Calculated properties

[revPBE+D3(BJ)] Al3GaO8Zn2 (R-3m), neutral Zn on the Al site (Zn_Al), 28-atom simulation cell: net magnetic moment of the simulation cell (spin only) = 0.999 μ_B, max. atomic spin moment ms = 0.137 μ_B
[DFT-PBEsol] HfO6Sr2Zr (Pmna), neutral vacant Zr site (Va_Zr), 40-atom simulation cell (remark: doubtful): net magnetic moment of the simulation cell (spin only) = 0.130 μ_B, max. atomic spin moment ms = 0.060 μ_B